First-principles data

gaseous LaMe3 (name: trimethyllanthanum) was studied in ωB97M-V without VV10//ωB97X-D3(BJ) (remark: not checked against measurements), where its mean electronic polarisability at zero frequency equals 14.6 Å^3.